Calculated properties

Calculations on monoclinic Nb2O5 (niobium pentoxide) (P2_1/m, #11) with DFT-PBE (remark: doubtful) yield an electron effective mass of 1.00 m_0. Experimentally, Nb2O5 (α) has an electron mass of 4 m_e (oxygen-deficient, n-type, Seebeck effect).

With revPBE+D3(BJ), we obtain for orthorhombic Ca12Bi2PSb3O3 (Fmm2, #42) an electron effective mass of 0.21 m_0.

With DFT-PBEsol, we obtain for monoclinic Pb4SnTe4S (C2/m, #12) (remark: doubtful: the gap is so narrow that the bands may be inverted) an electron effective mass of 0.11 m_0.

Calculations on monoclinic Ag2Al2Se3S (C2, #5) with DFT-PBEsol yield an electron effective mass of 0.15 m_0.

With DFT-PBE, we obtain for monoclinic ScIn3AlGaN6 (Cm, #8) an electron effective mass of 0.15 m_0.

With DFT (LDA), we obtain for a sheet of ZrTiS6 an electron effective mass of 0.58 m_0.

Calculations on tetragonal HfSnSi2O8 (I-4, #82) with DFT-PBE yield an electron effective mass of 0.46 m_0.

With rev-vdW-DF2, we obtain for a freestanding sheet of alpha-molybdenum ditelluride (1 monolayer) an electron effective mass of 0.58 m_0.

Calculations on trigonal HgZn2Te3 (P3m1, #156) with GLLB-SC yield an electron effective mass of 0.05 m_0.

Calculations on a freestanding sheet of trigonal SnSSe (P3m1, #156) (5L) with DFT (LDA) yield an electron effective mass of 0.36 m_0.

Calculations on rhombohedral SnBiSbTe4 (R3m, #160) with r2SCAN+rVV10 yield an electron effective mass of 0.17 m_0.

With PBEsol+U, we obtain for orthorhombic TiC2O6 (C222, #21) an electron effective mass of 2.12 m_0.

Calculations on orthorhombic ScInN2 (Pmm2, #25) with DFT-PBEsol (remark: doubtful) yield an electron effective mass of 0.30 m_0.

Calculations on monoclinic YScNb2O8 (P2, #3) with DFT-PBEsol yield an electron effective mass of 1.93 m_0.

With DFT-PBE, we obtain for rhombohedral Cs4NaLiGa2Cl12 (R3m, #160) an electron effective mass of 0.80 m_0.

Calculations on rhombohedral Mg3CdSnSiO8 (R3m, #160) with DFT-PBEsol yield an electron effective mass of 0.29 m_0.

With DFT-r2SCAN, we obtain for PbHfSi3O9 (P-6c2) an electron effective mass of 1.56 m_0.

With DFT (LDA), we obtain for monoclinic Cd3PbSn2S6 (Pm, #6) an electron effective mass of 0.47 m_0.

With DFT-PBE, we obtain for monoclinic Al12P9Sb2As (Cm, #8) (remark: doubtful) an electron effective mass of 0.34 m_0.

With DFT-PBE, we obtain for tetragonal Pb2MoWO8 (I-4, #82) an electron effective mass of 1.22 m_0.

Calculations on monoclinic Na3BSeS2 (C2/c, #15) with LDA+SOC yield an electron effective mass of 1.14 m_0.

Calculations on monoclinic GaAl3O6 (Cm, #8) with DFT-PBE yield an electron effective mass of 0.36 m_0.

Calculations on monoclinic Ge2SnN4 (Pm, #6) with PBE+D3(BJ) yield an electron effective mass of 0.19 m_0.

With DFT-r2SCAN, we obtain for orthorhombic Ga4AlSb5 (Imm2, #44) an electron effective mass of 0.04 m_0.

With DFT-PBE, we obtain for orthorhombic GeSiO4 (Pmmm, #47) an electron effective mass of 0.33 m_0.

Calculations on a freestanding sheet of monoclinic BiSb3Se4Te2 (Pm, #6) (2L) with PBE+D3(BJ) yield an electron effective mass of 0.10 m_0.

Calculations on rhombohedral Sr2NF (strontium nitride fluoride) (R-3m, #166) with AM05 yield an electron effective mass of 0.32 m_0.

Calculations on monoclinic Mg2Be4P3N (Cm, #8) with DFT-PBE yield an electron effective mass of 0.48 m_0.

With DFT (LDA), we obtain for monoclinic ZrPtS2Se2 (Pm, #6) an electron effective mass of 0.36 m_0.

Calculations on TiSnSe4O12 (P-1) with r2SCAN+rVV10 yield an electron effective mass of 2.40 m_0.

Calculations on rhombohedral ZnSiCS (R3m, #160) with DFT (LDA) yield an electron effective mass of 0.32 m_0.

Calculations on a freestanding sheet of hexagonal BiTeI (bismuth telluroiodide) (P6_3mc, #186) (1 monolayer) with r2SCAN+D3(BJ) yield an electron effective mass of 0.21 m_0.